Calculated properties

[HSE06 (relaxed in HSE06)] interstitial O in non-crystalline In2O3, at a site where it rests at charge 0 as a peroxide ion, with O bonded to In at 2.24 Å, In at 2.37 Å, In at 2.47 Å, and O bonded to In at 2.28 Å, In at 2.29 Å, In at 2.31 Å (remark: a learned potential made the glass; not checked against measurements, and a related check on crystals missed; one site in one model): effective correlation energy U_eff = -0.62 eV
[DFT (r2SCAN)] P21/c monoclinic phase of Hf0.5Zr0.5O2 with Gd dopants at 6.25% of cation sites and charge-neutralizing O vacancies at 1.56% of sites, clamped to the polar phase's (001) plane at +1% biaxial strain, in its own lowest orientation, one quasi-random Hf15Zr15Gd2O63 cell (remark: not checked against measurements): mean static relative permittivity at constant strain = 19.3, ε_⊥ at constant strain (long axis ∥ film normal, twofold axis in the film plane) = 16.5, one third of the trace of the optical dielectric tensor = 4.65, lowest eigenvalue of the clamped static dielectric tensor = 16.2, intermediate principal static κ at fixed strain = 20.7, largest principal static dielectric constant at fixed strain = 21.2
[B3LYP-D4/C-PCM] the first intermediate in the aqueous cleavage of the Si-O bond of Si(OSiH3)2(OH)-OH (a cluster model of SiO2) by HF with H3O⁺, 3 further explicit waters, etchant at 1 mol/L, its parts already together, associative path; at this point: adduct: silicon–oxygen separation along the bond to the leaving group = 1.679 Å, length of the new Si-F bond = 1.732 Å, entering group–reaction centre–leaving group bond angle = 90 degrees
[DFT (r2SCAN)] Ta (tantalum) in Im-3m, vacancy-mediated Si diffusion, on Ta's site, paired with a vacancy of Ta (remark: not checked against measurements): migration barrier in all three dimensions = 0.94 eV, peak energy of the highest impurity–vacancy exchange step, measured from the most strongly bound impurity–vacancy pair = 0.87 eV, solute–vacancy binding energy (positive = attractive) = 0.59 eV
[DFT (r2SCAN)] diamond cubic silicon in Fd-3m, Si self-interstitial, charge +2 (remark: such values missed their lab check; one k-point can split like atoms by about 0.3 eV; the frozen core may make Si's shifts 10 to 20% too large): initial-state Si 2p core-level binding energy shift relative to the pristine crystal for an atom 0.0 Å from the defect center = 2.02 eV, initial-state Si 2p BE shift vs. the perfect crystal (avg. of 4 atoms, 2.5 Å from defect center) = 1.14 eV, initial-state Si 2p BE shift vs. the perfect crystal (avg. of 6 atoms, 2.8 Å from defect center) = 0.98 eV, initial-state Si 2p BE shift vs. the perfect crystal (avg. of 5 atoms, 4.5 Å from defect center) = 0.55 eV
[r2SCAN+rVV10] α-cristobalite SiO2(101) with 4.9 single silanols per nm², gain peak (mostly the O-H stretch of OH bonded to Si; the higher in wavenumber of 2 such) in the infrared difference spectrum (after less before, reacting groups only, field normal to the surface, 20 cm-1 line width) of the step O-Hf(C5H5)(NMe2)2* → O-HfH(C5H5)(NMe2)* + MeN=CH2 (earlier: HfCp(NMe2)3 binds at O-H and loses NMe2 as HNMe2), 1.6 nm² cell (remark: such values missed their lab check in r2SCAN+rVV10; the product may have lower forms): wave number (harmonic) = 3542 cm^-1
[optB88-vdW//rev-vdW-DF2] reaction Si2H6* → SiH3SiH2* + H* on Si-terminated tetragonal MoSi2(112) precovered with 4.0 N(CH3)2 per nm², 1.24 nm² cell (remark: the same calculation in rev-vdW-DF2 missed its lab check on clean surfaces' barriers; the barrier may be too high, as the path starts above the reactants' lowest state; the saddle is mainly another motion than the bond's breaking): E_a from the adsorbed reactant = 1.10 eV, reverse barrier height, E_b,rev, from products at infinite separation on the surface = 1.52 eV, saddle-point energy with respect to the gaseous reactant = 0.64 eV
[B2GP-PLYP-D3(BJ)//ωB97X-D3(BJ)] dissociation of gas-phase SnF4(NH3) on electron capture into neutral F and a loose fragment complex of overall formula SnF3(NH3)⁻ (remark: not checked against measurements): thermochemical threshold E_th(0 K) = 1.16 eV